Calculated properties

Formula & Space group & Method & Result \\
\hline
LaTeO4F & C2/m & r2SCAN & electron density of states mass 1.0 m_e; effective density of conduction states at 300 K 2.5e+19 per cm³; distance to the next conduction band 0.56 eV; hole mass 8.1 m_e; hole density of states mass 10 m_e; effective density of valence states at 300 K 8.3e+20 per cm³ \\
Sc3Co2In4 & P-6 & r2SCAN & site moments (Sc) 0.12 μB \\
FeCs3Se3 & Cmce & r²SCAN+rVV10 & nearest neighbours (Fe–Se) 2.38 Å; nearest neighbours (Cs–Se) 3.50 Å \\
C8H24N6NiO4 & P-1 & r²SCAN+rVV10 & magnetisation 0.069 T \\
BiLa3S2 & P-3m1 & r²SCAN+rVV10 & bulk modulus 73 GPa \\
PtNi8B2 & C2/m & r2SCAN & mean Bader basin volume (Ni) 10.2 Å³; mean Bader basin volume (Pt) 16.9 Å³; mean Bader basin volume (B) 7.1 Å³ \\
3R-silver indium oxide & - & r2SCAN & electron mass (in the ab plane) 0.37 m_e; electron mass (along c) 0.27 m_e \\
ZnCuSc2 & P4/mmm & r2SCAN & volume 18 Å³ per atom \\